Relaxed structures from a DFT study of Mn on W's site at the 1/2⟨111⟩ 71° mixed dislocation in W (Im-3m)

They can include metastable forms and reference structures, such as a clean host or a free molecule. Learned potentials proposed many of the starting structures, and made any amorphous part.

The defect in the dipole's cell (MnW608, net moment 0.7 μB), relaxed in PBEsol with the first 411 atoms held:
609
Lattice="37.532 0 -0.4553 1.2473 31.2353 0.4388 0 0 8.1959" pbc="T T T"
W 36.922 8.81 -0.157
W 25.342 1.913 -0.13
W 33.29 2.059 -0.055
W 29.279 4.149 -0.1
W 21.42 4.219 -0.142
W 37.208 4.397 -0.07
W 25.363 6.362 -0.116
W 33.159 6.452 -0.11
W 17.566 6.561 -0.118
W 29.231 8.595 -0.12
W 21.526 8.669 -0.101
W 17.797 11.057 -0.054
W 37.399 0.061 0.01
W 13.908 8.953 -0.039
W 6.756 9.249 0.12
W 10.371 11.446 0.058
W 6.653 13.708 0.131
W 2.994 11.273 0.212
W 22.564 31.059 0.244
W 3.523 6.744 0.343
W 30.574 30.956 0.372
W 3.838 2.419 0.469
W 34.691 28.949 0.456
W 7.911 0.322 0.568
W 7.907 4.784 0.565
W 15.943 0.062 0.672
W 20.04 2.066 0.737
W 11.978 2.424 0.666
W 35.546 11.012 0.735
W 27.98 1.911 0.811
W 24.043 4.155 0.781
W 31.907 4.207 0.823
W 16.131 4.413 0.751
W 27.957 6.356 0.797
W 20.171 6.474 0.792
W 35.771 6.537 0.798
W 12.288 6.76 0.789
W 24.091 8.611 0.802
W 31.803 8.641 0.783
W 16.423 8.842 0.838
W 20.313 10.959 0.836
W 35.968 2.169 0.872
W 12.826 11.303 0.92
W 16.62 13.393 0.892
W 16.709 17.959 0.935
W 9.076 9.259 1.008
W 9.16 13.718 0.997
W 12.926 15.843 0.955
W 9.161 18.182 1.005
W 5.337 20.39 1.029
W 12.977 20.359 0.983
W 1.452 22.523 1.033
W 16.852 22.491 0.982
W 9.16 22.655 1.008
W 13.052 24.835 1.013
W 5.264 24.85 1.003
W 1.271 26.945 0.972
W 17.036 26.93 1.043
W 9.16 27.111 1.008
W 5.193 29.272 0.968
W 13.122 29.267 1.047
W 5.451 11.428 1.072
W 1.678 13.475 1.123
W 5.385 15.907 1.051
W 1.591 18.018 1.079
W 21.138 28.942 1.104
W 1.912 8.925 1.174
W 25.244 30.956 1.188
W 2.36 4.516 1.311
W 6.277 6.861 1.318
W 33.258 31.059 1.315
W 2.561 0.18 1.399
W 6.558 2.53 1.437
W 37.383 29.07 1.386
W 10.575 0.283 1.526
W 14.682 2.297 1.61
W 10.719 4.663 1.593
W 22.698 1.971 1.667
W 30.627 1.967 1.747
W 26.66 4.128 1.707
W 18.784 4.309 1.671
W 34.549 4.293 1.742
W 22.768 6.404 1.702
W 30.556 6.389 1.712
W 14.949 6.658 1.708
W 26.66 8.584 1.707
W 18.968 8.748 1.732
W 34.368 8.715 1.682
W 11.452 9.096 1.848
W 15.3 11.17 1.795
W 15.421 15.735 1.838
W 7.911 11.514 1.931
W 11.654 13.638 1.864
W 7.902 15.95 1.929
W 11.69 18.141 1.892
W 15.507 20.279 1.878
W 7.886 20.421 1.924
W 4.017 22.598 1.932
W 11.729 22.629 1.912
W 15.649 24.765 1.923
W 7.863 24.883 1.917
W 3.912 27.032 1.891
W 11.777 27.084 1.933
W 7.839 29.327 1.903
W 4.376 9.074 2.019
W 4.16 13.613 1.998
W 4.102 18.114 1.963
W 15.78 29.173 1.978
W 19.877 31.177 2.043
W 0.517 11.131 2.072
W 27.909 30.916 2.146
W 0.861 6.637 2.158
W 35.952 31.177 2.249
W 5.245 0.282 2.342
W 1.129 2.289 2.257
W 5.096 4.655 2.27
W 9.261 2.533 2.429
W 13.256 0.18 2.469
W 17.369 2.176 2.541
W 9.531 6.867 2.54
W 25.342 1.913 2.602
W 29.279 4.149 2.632
W 21.42 4.219 2.59
W 13.451 4.529 2.555
W 25.363 6.362 2.616
W 33.159 6.452 2.622
W 17.566 6.561 2.614
W 29.231 8.595 2.612
W 21.526 8.669 2.631
W 36.922 8.81 2.575
W 37.399 0.061 2.742
W 33.29 2.059 2.677
W 37.208 4.397 2.662
W 13.908 8.953 2.693
W 17.797 11.057 2.678
W 14.137 13.515 2.74
W 10.371 11.446 2.79
W 10.42 15.925 2.807
W 14.206 18.062 2.78
W 6.628 18.173 2.849
W 10.435 20.409 2.82
W 6.588 22.644 2.835
W 14.294 22.57 2.815
W 2.66 24.786 2.824
W 10.456 24.877 2.831
W 6.541 27.09 2.815
W 2.529 29.18 2.769
W 10.478 29.326 2.844
W 6.756 9.249 2.852
W 2.994 11.273 2.944
W 6.653 13.708 2.863
W 2.88 15.809 2.904
W 2.798 20.323 2.869
W 14.401 27.02 2.856
W 18.451 29.062 2.905
W 22.564 31.059 2.976
W 3.523 6.744 3.075
W 30.574 30.956 3.104
W 3.838 2.419 3.201
W 34.69 28.949 3.188
W 7.911 0.322 3.3
W 7.907 4.784 3.297
W 15.943 0.062 3.404
W 11.978 2.424 3.398
W 27.98 1.911 3.543
W 20.04 2.066 3.469
W 24.043 4.155 3.513
W 16.131 4.413 3.483
W 27.957 6.356 3.529
W 20.171 6.474 3.524
W 35.771 6.537 3.53
W 12.288 6.76 3.521
W 24.091 8.611 3.534
W 31.803 8.641 3.515
W 35.546 11.012 3.467
W 35.968 2.169 3.604
W 31.907 4.207 3.555
W 16.423 8.842 3.57
W 20.313 10.959 3.568
W 16.62 13.393 3.624
W 9.076 9.259 3.741
W 12.826 11.303 3.652
W 9.16 13.718 3.729
W 12.926 15.843 3.687
W 16.709 17.959 3.667
W 9.161 18.182 3.737
W 12.977 20.359 3.715
W 16.852 22.491 3.714
W 9.16 22.655 3.74
W 13.052 24.835 3.745
W 5.264 24.85 3.735
W 1.271 26.945 3.704
W 9.16 27.111 3.74
W 5.193 29.272 3.7
W 5.451 11.428 3.804
W 5.385 15.907 3.783
W 1.591 18.018 3.811
W 5.337 20.39 3.761
W 1.452 22.523 3.765
W 17.036 26.93 3.775
W 21.138 28.942 3.835
W 13.122 29.267 3.779
W 1.912 8.925 3.906
W 1.678 13.475 3.855
W 25.244 30.956 3.92
W 2.36 4.516 4.043
W 6.277 6.861 4.05
W 33.258 31.059 4.047
W 2.561 0.18 4.131
W 37.383 29.07 4.118
W 6.558 2.53 4.169
W 10.576 0.283 4.258
W 14.682 2.297 4.342
W 10.719 4.663 4.325
W 22.698 1.971 4.399
W 26.66 4.128 4.439
W 18.784 4.309 4.403
W 22.768 6.404 4.434
W 30.556 6.389 4.444
W 14.949 6.658 4.44
W 26.66 8.584 4.439
W 34.368 8.715 4.414
W 30.627 1.967 4.479
W 34.549 4.293 4.474
W 18.968 8.748 4.464
W 15.3 11.17 4.526
W 11.452 9.096 4.58
W 11.655 13.638 4.596
W 15.421 15.735 4.57
W 11.69 18.141 4.624
W 15.507 20.279 4.61
W 11.729 22.629 4.644
W 7.863 24.883 4.649
W 3.912 27.032 4.623
W 7.839 29.327 4.635
W 7.911 11.514 4.663
W 4.16 13.613 4.73
W 7.902 15.95 4.661
W 4.102 18.114 4.695
W 7.886 20.421 4.656
W 4.017 22.598 4.664
W 15.649 24.765 4.655
W 11.777 27.084 4.665
W 15.78 29.173 4.71
W 4.376 9.074 4.751
W 0.517 11.131 4.804
W 19.877 31.177 4.775
W 0.861 6.637 4.89
W 27.908 30.916 4.878
W 1.129 2.289 4.989
W 5.096 4.655 5.002
W 35.952 31.177 4.981
W 5.245 0.282 5.074
W 13.256 0.18 5.201
W 9.261 2.533 5.161
W 25.342 1.913 5.334
W 17.369 2.176 5.273
W 21.42 4.219 5.322
W 13.451 4.529 5.287
W 25.363 6.362 5.348
W 17.566 6.561 5.346
W 9.53 6.866 5.272
W 29.231 8.595 5.344
W 36.922 8.81 5.307
W 33.29 2.059 5.409
W 29.279 4.149 5.364
W 37.207 4.397 5.394
W 33.159 6.452 5.354
W 21.526 8.669 5.363
W 13.908 8.953 5.425
W 17.797 11.057 5.41
W 37.399 0.061 5.474
W 10.371 11.446 5.522
W 14.137 13.515 5.472
W 10.42 15.925 5.539
W 14.206 18.062 5.511
W 14.294 22.57 5.547
W 6.541 27.09 5.547
W 2.529 29.18 5.501
W 6.756 9.249 5.584
W 6.653 13.708 5.595
W 2.88 15.809 5.636
W 6.628 18.173 5.581
W 2.798 20.323 5.601
W 10.435 20.409 5.552
W 6.588 22.644 5.567
W 2.66 24.786 5.556
W 10.456 24.877 5.563
W 14.401 27.02 5.588
W 18.451 29.062 5.637
W 10.478 29.326 5.576
W 2.994 11.273 5.676
W 22.564 31.059 5.708
W 3.523 6.744 5.807
W 30.574 30.956 5.836
W 3.838 2.419 5.933
W 34.69 28.949 5.92
W 7.911 0.322 6.032
W 7.907 4.784 6.029
W 15.943 0.062 6.136
W 11.978 2.424 6.13
W 20.04 2.066 6.201
W 24.043 4.155 6.245
W 16.131 4.413 6.215
W 31.803 8.641 6.246
W 35.546 11.012 6.199
W 27.98 1.911 6.275
W 35.968 2.169 6.336
W 31.907 4.207 6.287
W 27.957 6.356 6.261
W 20.171 6.474 6.256
W 35.771 6.537 6.262
W 12.288 6.76 6.253
W 24.091 8.611 6.266
W 16.423 8.842 6.302
W 20.313 10.959 6.3
W 12.826 11.303 6.384
W 16.62 13.393 6.356
W 12.926 15.843 6.419
W 16.709 17.959 6.399
W 12.977 20.359 6.447
W 16.852 22.491 6.446
W 1.271 26.945 6.436
W 5.193 29.272 6.432
W 9.076 9.26 6.472
W 5.451 11.428 6.536
W 9.16 13.718 6.46
W 5.385 15.907 6.515
W 1.591 18.018 6.543
W 9.161 18.182 6.469
W 5.337 20.39 6.493
W 1.452 22.523 6.497
W 9.16 22.655 6.472
W 13.052 24.835 6.477
W 5.264 24.85 6.467
W 17.036 26.93 6.507
W 9.16 27.111 6.472
W 13.122 29.267 6.511
W 1.912 8.925 6.638
W 1.678 13.475 6.587
W 21.138 28.942 6.567
W 25.244 30.956 6.652
W 2.36 4.516 6.775
W 6.277 6.861 6.782
W 33.258 31.059 6.779
W 2.561 0.18 6.863
W 6.558 2.53 6.901
W 37.383 29.07 6.85
W 10.575 0.283 6.99
W 22.698 1.971 7.132
W 14.682 2.297 7.074
W 18.784 4.309 7.135
W 10.719 4.663 7.057
W 34.368 8.715 7.146
W 30.627 1.967 7.211
W 26.66 4.128 7.171
W 34.549 4.293 7.206
W 22.768 6.404 7.166
W 30.556 6.389 7.176
W 14.949 6.658 7.172
W 26.66 8.584 7.171
W 18.968 8.748 7.196
W 11.452 9.096 7.312
W 15.3 11.17 7.259
W 11.654 13.638 7.328
W 15.421 15.735 7.302
W 15.507 20.279 7.342
W 7.911 11.514 7.395
W 7.902 15.95 7.393
W 4.102 18.114 7.427
W 11.69 18.141 7.356
W 7.886 20.421 7.388
W 4.017 22.598 7.396
W 11.729 22.629 7.376
W 15.649 24.765 7.387
W 7.863 24.883 7.381
W 3.912 27.032 7.355
W 11.777 27.084 7.397
W 15.78 29.173 7.442
W 7.839 29.327 7.367
W 4.376 9.074 7.483
W 0.517 11.131 7.536
W 4.16 13.613 7.462
W 19.877 31.177 7.507
W 0.861 6.637 7.622
W 27.909 30.916 7.61
W 1.129 2.289 7.721
W 5.096 4.655 7.734
W 35.952 31.177 7.713
W 5.245 0.282 7.806
W 13.256 0.18 7.933
W 9.261 2.532 7.893
W 17.369 2.176 8.005
W 13.451 4.529 8.019
W 9.531 6.866 8.004
W 14.137 13.515 8.204
W 14.206 18.062 8.244
W 2.529 29.18 8.234
W 10.42 15.925 8.271
W 6.628 18.173 8.313
W 2.798 20.323 8.333
W 10.435 20.409 8.284
W 6.588 22.644 8.299
W 14.294 22.57 8.279
W 2.66 24.786 8.288
W 10.456 24.877 8.295
W 14.401 27.02 8.32
W 6.541 27.09 8.279
W 10.478 29.326 8.308
W 2.88 15.809 8.368
W 18.451 29.062 8.369
W 33.021 10.918 -0.155
W 36.724 13.342 -0.213
W 25.386 10.832 -0.106
W 29.191 13.07 -0.135
W 21.615 13.179 -0.066
W 26.29 24.357 0.179
W 22.371 26.708 0.159
W 26.56 28.704 0.285
W 30.721 26.579 0.445
W 35.297 20.108 0.642
W 34.956 24.601 0.556
W 35.43 15.556 0.689
W 31.648 17.634 0.717
W 31.43 22.159 0.694
W 27.934 10.82 0.79
W 24.132 13.101 0.822
W 31.716 13.127 0.751
W 27.918 15.299 0.785
W 24.179 17.609 0.848
Mn 27.909 19.693 0.782
W 20.402 15.506 0.875
W 20.528 20.07 0.919
W 24.384 22.138 0.867
W 20.874 24.58 1.006
W 25.104 26.571 1.12
W 29.261 28.705 1.278
W 29.541 24.363 1.39
W 33.457 26.721 1.403
W 37.802 20.227 1.524
W 33.9 22.312 1.539
W 37.579 24.7 1.461
W 34.228 13.223 1.635
W 37.919 15.686 1.569
W 34.135 17.766 1.591
W 30.326 19.807 1.63
W 22.844 10.882 1.73
W 30.482 10.85 1.685
W 26.66 13.061 1.709
W 30.432 15.337 1.662
W 26.674 17.543 1.708
W 26.756 21.941 1.689
W 19.113 13.281 1.779
W 22.898 15.4 1.757
W 19.204 17.848 1.822
W 23.005 19.936 1.793
W 19.401 22.396 1.876
W 23.534 24.475 1.925
W 19.69 26.825 1.963
W 23.844 28.812 2.048
W 27.912 26.447 2.148
W 31.98 28.818 2.246
W 36.143 26.84 2.329
W 36.426 22.427 2.416
W 32.292 24.49 2.371
W 36.725 13.342 2.519
W 32.936 15.433 2.541
W 36.623 17.899 2.472
W 32.806 19.966 2.498
W 25.385 10.832 2.626
W 33.021 10.917 2.578
W 29.191 13.069 2.597
W 25.403 15.319 2.638
W 29.158 17.546 2.572
W 25.469 19.789 2.642
W 29.061 21.971 2.589
W 21.616 13.179 2.666
W 17.912 15.62 2.723
W 21.69 17.726 2.705
W 18.026 20.183 2.768
W 21.919 22.285 2.752
W 18.256 24.677 2.831
W 26.292 24.357 2.9
W 22.372 26.708 2.892
W 26.56 28.703 3.017
W 30.72 26.578 3.176
W 34.955 24.601 3.287
W 35.429 15.556 3.421
W 31.653 17.63 3.447
W 35.293 20.108 3.373
W 31.435 22.164 3.426
W 27.934 10.82 3.522
W 31.716 13.127 3.483
W 27.919 15.295 3.515
W 27.911 19.725 3.491
W 24.133 13.103 3.553
W 20.402 15.506 3.607
W 24.174 17.605 3.58
W 24.379 22.14 3.593
W 20.526 20.07 3.652
W 20.874 24.579 3.738
W 25.107 26.568 3.853
W 29.261 28.706 4.009
W 29.529 24.368 4.125
W 33.457 26.72 4.135
W 37.579 24.7 4.192
W 37.919 15.686 4.301
W 34.137 17.766 4.323
W 37.802 20.227 4.255
W 33.901 22.312 4.272
W 30.482 10.851 4.417
W 26.659 13.06 4.441
W 34.227 13.223 4.367
W 30.431 15.339 4.393
W 26.666 17.529 4.446
W 30.358 19.809 4.372
W 26.748 21.968 4.434
W 22.844 10.882 4.462
W 19.113 13.281 4.511
W 22.897 15.398 4.49
W 23.006 19.936 4.524
W 19.204 17.848 4.554
W 19.402 22.396 4.608
W 23.536 24.476 4.656
W 19.691 26.825 4.695
W 23.844 28.812 4.78
W 27.912 26.45 4.881
W 31.98 28.817 4.978
W 36.426 22.427 5.147
W 32.292 24.491 5.103
W 36.143 26.84 5.061
W 36.623 17.898 5.203
W 32.815 19.965 5.236
W 33.021 10.918 5.309
W 29.191 13.069 5.329
W 36.724 13.342 5.251
W 32.937 15.432 5.274
W 29.162 17.538 5.317
W 29.062 21.978 5.329
W 25.386 10.832 5.357
W 21.616 13.18 5.398
W 25.405 15.322 5.373
W 21.69 17.727 5.438
W 25.462 19.792 5.389
W 17.912 15.621 5.455
W 18.027 20.183 5.501
W 21.92 22.285 5.485
W 26.302 24.362 5.64
W 18.256 24.677 5.563
W 22.372 26.708 5.623
W 26.56 28.704 5.749
W 30.718 26.576 5.908
W 34.956 24.6 6.019
W 35.298 20.108 6.106
W 31.715 13.13 6.215
W 35.429 15.556 6.153
W 31.653 17.63 6.182
W 31.436 22.161 6.163
W 27.934 10.82 6.254
W 24.132 13.101 6.286
W 27.919 15.295 6.251
W 20.402 15.506 6.34
W 24.174 17.605 6.315
W 27.908 19.724 6.271
W 24.379 22.143 6.33
W 20.531 20.07 6.385
W 20.874 24.58 6.47
W 25.105 26.571 6.585
W 29.26 28.705 6.742
W 29.539 24.363 6.864
W 37.58 24.7 6.924
W 33.456 26.721 6.867
W 37.919 15.685 7.033
W 37.803 20.227 6.987
W 33.902 22.312 7.004
W 30.482 10.85 7.149
W 34.228 13.222 7.099
W 30.432 15.337 7.128
W 34.136 17.765 7.055
W 30.35 19.806 7.119
W 22.844 10.882 7.194
W 26.66 13.061 7.173
W 19.112 13.28 7.243
W 22.898 15.399 7.222
W 26.67 17.536 7.191
W 26.75 21.96 7.173
W 19.204 17.848 7.285
W 23.015 19.937 7.262
W 19.402 22.396 7.34
W 23.536 24.475 7.389
W 19.69 26.826 7.427
W 23.843 28.813 7.512
W 27.912 26.447 7.614
W 31.98 28.818 7.71
W 32.294 24.491 7.835
W 36.143 26.84 7.793
W 36.624 17.898 7.936
W 36.427 22.428 7.88
W 32.936 15.434 8.006
W 32.816 19.965 7.967
W 25.404 15.319 8.104
W 29.153 17.553 8.055
W 25.493 19.79 8.131
W 29.054 21.953 8.074
W 17.912 15.621 8.187
W 21.691 17.727 8.169
W 18.027 20.183 8.232
W 21.921 22.285 8.217
W 18.256 24.677 8.295
